Calculated properties

r²SCAN run on Gd2SiS (space group I4_1/amd, #141) finished: formation energy = -1.55 eV per atom
r²SCAN run on Ti3Bi (space group Pm-3n) finished: formation energy = -0.18 eV per atom
GGA-PBE run on Hf2Ir2Sn (space group P-3m1, #164) finished: density = 14.05 g/cm³, cohesive energy = 6.87 eV/atom, states at Fermi level = 0.22 per eV per atom
r²SCAN run on CaCO3 (space group P3_221, #154) finished: energy above competing phases = 12 meV/atom
GGA-PBE run on Ti7Rh (space group C2/m, #12) finished: volume = 16.6 Å³ per atom
HSE run on SrCeN2 (space group Pmmn, #59) finished: calculated band gap = 2.28 eV
r²SCAN run on MoBe4Si (space group F-43m, #216) finished: calculated band gap = 0.00 eV
r²SCAN run on NaU2Cl6 (space group P-3, #147) finished: density = 5.39 g/cm³, energy above competing phases = 95 meV/atom, cohesive energy = 4.29 eV/atom, states at Fermi level = 0.89 per eV per atom